First-principles data

compound  symmetry  functional  remark  result  expt.
BeCN2  I-4m2, no. 119  PBEsol on HSE06 bands with spin–orbit coupling  -  hole mobility in the ab plane at 300 K 63.26 cm² V⁻¹ s⁻¹; mobility of holes in the c direction at 300 K 236.6 cm² V⁻¹ s⁻¹; 300 K average hole mobility in the plane of the applied strain 63.26 cm² V⁻¹ s⁻¹; out-of-plane hole mobility at 300 K (normal to the strain plane) 236.6 cm² V⁻¹ s⁻¹  -
ordered Mg0.5Zn0.5Se  P-4m2, no. 115  PBEsol on HSE06 bands with spin–orbit coupling  -  hole mobility in the ab plane at 300 K 30.85 cm² V⁻¹ s⁻¹; mobility of holes in the c direction at 300 K 29.02 cm² V⁻¹ s⁻¹; 300 K average hole mobility in the plane of the applied strain 30.85 cm² V⁻¹ s⁻¹; out-of-plane hole mobility at 300 K (normal to the strain plane) 29.02 cm² V⁻¹ s⁻¹  -
InGaAlN3  P3m1  PBEsol on HSE06 bands with spin–orbit coupling  -  hole mobility in the ab plane at 300 K 44.20 cm² V⁻¹ s⁻¹; mobility of holes in the c direction at 300 K 3.102 cm² V⁻¹ s⁻¹; longitudinal hole mobility μh (along the stress, T = 300 K) 3.102 cm² V⁻¹ s⁻¹; mean hole mobility transverse to the applied stress at 300 K 44.20 cm² V⁻¹ s⁻¹  -
hexagonal cadmium selenide  -  PBEsol on HSE06 bands with spin–orbit coupling  -  hole mobility in the ab plane at 300 K 40.21 cm² V⁻¹ s⁻¹; mobility of holes in the c direction at 300 K 33.39 cm² V⁻¹ s⁻¹; longitudinal hole mobility μh (along the stress, T = 300 K) 40.21 cm² V⁻¹ s⁻¹; mean hole mobility transverse to the applied stress at 300 K 36.80 cm² V⁻¹ s⁻¹  hole mobility = 50 cm²/(V s) (300 K), hole mobility = 75 cm²/(V s) (single crystal, 298 K, drift mobility, semi-insulating, vapour-grown, transient EBC time-of-flight)
ZnAlPSe  R3m  PBEsol on HSE06 bands with spin–orbit coupling  -  hole mobility in the ab plane at 300 K 104.5 cm² V⁻¹ s⁻¹; mobility of holes in the c direction at 300 K 66.19 cm² V⁻¹ s⁻¹; 300 K average hole mobility in the plane of the applied strain 104.5 cm² V⁻¹ s⁻¹; out-of-plane hole mobility at 300 K (normal to the strain plane) 66.19 cm² V⁻¹ s⁻¹  -
wurtzite aluminum antimonide  -  PBEsol on HSE06 bands with spin–orbit coupling  -  hole mobility in the ab plane at 300 K 1033 cm² V⁻¹ s⁻¹; mobility of holes in the c direction at 300 K 377.3 cm² V⁻¹ s⁻¹; 300 K average hole mobility in the plane of the applied strain 1033 cm² V⁻¹ s⁻¹; out-of-plane hole mobility at 300 K (normal to the strain plane) 377.3 cm² V⁻¹ s⁻¹  AlSb (F-43m): hole mobility = 0.042 m²/(V s) (300 K, pure); AlSb (cubic, F-43m): hole mobility = 400 cm²/(V s), hole mobility = 420 cm²/(V s) (300 K)
Al2SrC2  P-3m1, no. 164  PBEsol on HSE06 bands with spin–orbit coupling  -  hole mobility in the ab plane at 300 K 70.34 cm² V⁻¹ s⁻¹; mobility of holes in the c direction at 300 K 34.48 cm² V⁻¹ s⁻¹; 300 K average hole mobility in the plane of the applied strain 70.34 cm² V⁻¹ s⁻¹; out-of-plane hole mobility at 300 K (normal to the strain plane) 34.48 cm² V⁻¹ s⁻¹  -
silicon phosphide  P-3m1, no. 164  PBEsol on HSE06 bands with spin–orbit coupling  -  hole mobility in the ab plane at 300 K 99.31 cm² V⁻¹ s⁻¹; mobility of holes in the c direction at 300 K 563.2 cm² V⁻¹ s⁻¹; 300 K average hole mobility in the plane of the applied strain 99.31 cm² V⁻¹ s⁻¹; out-of-plane hole mobility at 300 K (normal to the strain plane) 563.2 cm² V⁻¹ s⁻¹  -
GeSi2  P-3m1, no. 164  PBEsol on HSE06 bands with spin–orbit coupling  doubtful  hole mobility in the ab plane at 300 K 1446 cm² V⁻¹ s⁻¹; 300 K average hole mobility in the plane of the applied strain 1446 cm² V⁻¹ s⁻¹  -
SrMgSe2  R-3m  PBEsol on HSE06 bands with spin–orbit coupling  -  hole mobility in the ab plane at 300 K 27.67 cm² V⁻¹ s⁻¹; mobility of holes in the c direction at 300 K 63.61 cm² V⁻¹ s⁻¹; 300 K average hole mobility in the plane of the applied strain 27.67 cm² V⁻¹ s⁻¹; out-of-plane hole mobility at 300 K (normal to the strain plane) 63.61 cm² V⁻¹ s⁻¹  -
ordered In0.5Al0.5N  R3m, no. 160  PBEsol on HSE06 bands with spin–orbit coupling  -  hole mobility in the ab plane at 300 K 71.30 cm² V⁻¹ s⁻¹; mobility of holes in the c direction at 300 K 13.96 cm² V⁻¹ s⁻¹; 300 K average hole mobility in the plane of the applied strain 42.63 cm² V⁻¹ s⁻¹; out-of-plane hole mobility at 300 K (normal to the strain plane) 71.30 cm² V⁻¹ s⁻¹  -
magnesium telluride  R-3m, no. 166  PBEsol on HSE06 bands with spin–orbit coupling  doubtful  hole mobility in the ab plane at 300 K 38.42 cm² V⁻¹ s⁻¹; mobility of holes in the c direction at 300 K 135.4 cm² V⁻¹ s⁻¹; 300 K average hole mobility in the plane of the applied strain 38.42 cm² V⁻¹ s⁻¹; out-of-plane hole mobility at 300 K (normal to the strain plane) 135.4 cm² V⁻¹ s⁻¹  -